DFT results

r2SCAN+rVV10 gives the reaction Ge-Se + H2O → Ge-OH + H-Se of one molecule with one Ge-Se bond in amorphous phase of GeSe₂ (transition state for attack on a representative 2.4 Å Ge–Se bond, attacked Ge coordinated by 4 Se, leaving Se by 2 Ge at 101° to that bond) (remark: a learned potential made the glass; the highest of 2 saddles) an imaginary-mode wavenumber with the rest of the host held rigid of 90 cm-1, a distance between the attacked Ge and the leaving Se of 3.19 Å, a Ge–O distance (attacked atom to the molecule's O) of 2.11 Å, a separation of the migrating hydrogen from the molecule-derived oxygen of 0.99 Å and a d(Se_leaving–H_transferred) of 2.30 Å.

r2SCAN+rVV10 gives the reaction Nb-O + H2 → Nb-H + H-O of one molecule with one Nb-O bond in amorphous phase of Nb₂O₅ (at the saddle point for one 3.99 Å bond chosen for a low-lying saddle, Nb under attack bound to 6 O, departing O bound to 2 Nb at 55° and 167° from the bond) (remark: a learned potential made the glass; other bonds change too; reducing the cations instead may be far more favourable; the attacked bond doesn't fully break) an imaginary-mode wavenumber with the rest of the host held rigid of 860 cm-1, a distance between the attacked Nb and the leaving O of 3.59 Å, a r(Nb_attacked–H_mol) for the molecule's attacking atom of 1.94 Å, a distance d(H–H) between the molecule's attacking atom and the atom being transferred of 0.99 Å and a d(O_leaving–H_transferred) of 1.25 Å.

r2SCAN+rVV10 gives the reaction Ti-O + H2S → Ti-SH + H-O of one molecule with one Ti-O bond in amorphous TiO2 (at one 1.88 Å bond picked for a low transition state, with the attacked Ti bonded to 6 O, and the leaving O to 3 Ti at angles of 94° and 131° to the bond, at the transition state) (remark: a learned potential made the glass; other bonds change too; the attacked bond doesn't fully break; a higher saddle may lie on the way) an imaginary-mode wavenumber with the rest of the host held rigid of 659 cm-1, a distance between the attacked Ti and the leaving O of 2.07 Å, a Ti–S distance (attacked atom to the molecule's S) of 2.58 Å, a separation of the migrating hydrogen from the molecule-derived sulfur of 1.55 Å and a d(O_leaving–H_transferred) of 1.24 Å.